Calculated properties

trigonal ordered PtSSe0.6Te0.4 (P3m1) / r2SCAN+D3(BJ) / unit-cell parameter a: 3.707 Å / c: 25.52 Å
tetragonal Ca1 In3 Sc2 (P4/mmm), Ba at the Ca position, 1 in every 4 substituted / r2SCAN / unit-cell parameter a: 3.655 Å / c: 11.20 Å / average distance from the dopant site to its 14 nearest neighbors: 3.589 Å / volumetric strain based on volume per atom: 3.171 %
tetragonal cadmium indate (I4_1/amd), Ta at the In position, 1 in every 8 substituted / r2SCAN / unit-cell parameter a: 6.552 Å / c: 9.240 Å / average distance from the dopant site to its 6 nearest neighbors: 2.016 Å / volumetric strain based on volume per atom: 1.878 %
hexagonal pentatitanium trisilicide (P6_3/mcm), Re at the Si position, 1 in every 12 substituted / r2SCAN / unit-cell parameter a: 7.461 Å / c: 5.134 Å / average distance from the dopant site to its 11 nearest neighbors: 2.695 Å / volumetric strain based on volume per atom: 0.826 %